First-principles data

- LuAgPb (F-43m): r²SCAN enthalpy of formation -0.4 eV per atom
- Cs2Hg2BiSb (Imm2): r2SCAN+rVV10 calculated VBM–CBM gap 0.0 eV
- RbCaIrH6 (F-43m): r²SCAN density ρ 4.65 g/cm3, energy above the convex hull of competing phases 40 meV atom⁻¹, E_coh per atom 3.20 eV per atom
- ThP2 (Pnma): r²SCAN enthalpy of formation -1.2 eV per atom
- SnSb2 (P-3m1), wavelength: 300, thickness: 10: PBEsol, for the best-conducting or the mean polarisation ħω_p of the lowest plasmon (most conductive polarisation or polarisation average) 4.67 eV
- MgNb2O4 (Imm2), temperature: 300: Boltzmann equation in PET-MAD, on a structure that the potential relaxed and DFT didn't off-diagonal fraction κOD/κL at room temperature (phonon Boltzmann transport, MLFF) 2 %, τ_4ph⁻¹/τ_tot⁻¹ for heat-carrying phonons at room temperature (machine-learned potential, Boltzmann equation) 4 %, cutoff MFP giving half of the total lattice thermal conductivity at room temperature by the BTE with a machine-learned force field 35.4 nm
- AlP (P42/mnm): PBEsol, Reuss's bound at 300 K PBEsol Reuss bulk modulus KR at room temperature 77 GPa [expt.: AlP (F-43m): bulk modulus = 95 GPa]
- RbIr2P2 (I4/mmm), element: Ir: r2SCAN, harmonic single-axis r.m.s. atomic displacement √⟨u²⟩ of Ir at T = 298 K (r2SCAN meta-GGA) 0.074 Å